{"compound": "Ba₂PbSnO₆", "space_group": "P4/mmm, no. 123", "system": "uniaxial strain ε = -0.75% along [100]", "method": "PBEsol", "strain energy [meV per atom]": 0.575, "uniaxial normal stress (compression negative) [GPa]": -1.494}
{"compound": "Bi₂ScAlO₆", "space_group": "P4/mmm, no. 123", "system": "pressure: 16 GPa", "method": "r²SCAN", "volume change [%]": -7.182}
{"compound": "K₂Nb₂O₃Se₃", "space_group": "R3m, no. 160", "method": "PBE", "computed energy gap [eV]": 0.00}
{"compound": "K₆ZnSe₄", "space_group": "P6₃mc, no. 186", "system": "pressure: 1.5 GPa", "method": "PBE", "volume [Å3/atom]": 31.2}